DFT results

compound, space group, case, method, remark, result
HfN, No. 225, interstitial He (He_i) diffusion, RPBE on rescaled r2SCAN geometries, not checked against measurements, migration energy for three-dimensional diffusion excluding zero-point energy 0.99 eV; activation energy for three-dimensional migration including r2SCAN zero-point energy 0.97 eV
α-cristobalite SiO2(101) with 4.9 single silanols per nm², -, "band of the Ti-O stretch of O bonded to Hf and Ti (one mode per cell) at the reacting site after the step Hf-O-H* + Ti(OMe)4 → Hf-O-Ti(OMe)3* + MeOH (earlier: HfCl4 binds at O-H and loses Cl as HCl, then H2O replaces the grafted group's Cl with OH, releasing HCl (three times)), 1.6 nm² cell", rev-vdW-DF2, "such values missed their lab check in r2SCAN+rVV10; the product may have lower forms; less sure, as it couples to atoms that were held", harmonic wavenumber 756 cm^-1
gas-phase dissociative ionization e⁻ + SiF3(SMe) → SiF3 + SMe⁺ (rearranged) + 2 e⁻, -, -, r2SCAN-D4//ωB97X-D3(BJ), not checked against measurements, thermodynamic energy threshold E_thr at 0 K 11.80 eV
hydroxyl-terminated α-Al2O3(0001) (15.3 μ-OH/nm²), -, "band of the antisymmetric C-H stretch of CH3 bonded to Si (6 modes per cell) at the reacting site before the step O-SiMe3* + TiCl4 → O-TiCl3* + SiMe3Cl (earlier: SiMe3(NMe2) binds at O-H and loses NMe2 as HNMe2), slab model with a cell area of 1.4 nm²", rev-vdW-DF2, -, average length of the stretching bonds 1.104 Å
amorphous Ga-Zn-O with Ga:Zn = 1:2, -, "O atom (bonded to 2 Ga and 1 Zn at 1.80 to 2.02 Å), non-defective cell, melt-quench realization 4", DFT (r2SCAN), such values missed their lab check; a learned potential made the glass, nuclear quadrupole coupling constant C_Q of ¹⁷O 5.12 MHz; electric field gradient asymmetry parameter 0.62
a single Si adatom on Al(100), -, -, r2SCAN+rVV10, -, "d_min(adatom–Al) at the saddle point of the lowest-energy hopping path 2.44 Å; adatom height at the transition state of the easiest hop, relative to the clean surface's outermost atom 1.84 Å; size of the adatom's Hirshfeld spin moment at the activated state of the easiest hop 0.00 μ_B"
GaN (space group P63mc) doped with 1.2×10²¹ cm⁻³ Sb (2.78% of the N sublattice), -, "neutral dopants in a periodic supercell, undoped r2SCAN lattice parameters, without SOC", HSE06 on r2SCAN geometries, not checked against measurements, "energy shift of the top of the valence band on doping, with the cores of the host atoms lined up -0.158 eV; band-unfolding weight of the VBM state 78 %; antimony character of the valence band edge 1.6 %; ΔE_C on doping (host-core aligned) 0.034 eV; CBM spectral weight 92 %; Sb character of the CBM 1.0 %"
parallel bilayer of Bi2SeTe2 in AbCaB AbCaB stacking, -, "sites labeled bottom to top, uppercase for anions and lowercase for cations", HSE06 on r2SCAN+rVV10 geometries, not checked against measurements, "energy of the top of the valence band measured from the vacuum level on the upper side, at 0.08 of the distance from Γ to K -5.577 eV; layer-projected weight of the valence band maximum (VBM) on layer 1 from the bottom 50 %; layer-projected weight of the valence band maximum (VBM) on layer 2 from the bottom 50 %; conduction band minimum at Γ relative to the top vacuum level -4.487 eV; fraction of the CBM state localized on layer 1 from the bottom 50 %; fraction of the CBM state localized on layer 2 from the bottom 50 %"